Simulation summary

Calculations on Be-for-Nb substitution in amorphous NbN (averaged over sites) with r2SCAN (remark: not checked against measurements; a learned potential made the glass; some hops end in hardly any well; sites were chosen for an easy hop of the host's atom) yield a migration barrier into a neighboring Nb vacancy of 0.82 eV.
With r2SCAN, we obtain for Au on Nb's site in amorphous NbN (mean over sites) (remark: not checked against measurements; a learned potential made the glass; only 1 site gave a value; sites were chosen for an easy hop of the host's atom) a migration barrier into a neighboring Nb vacancy of 0.23 eV.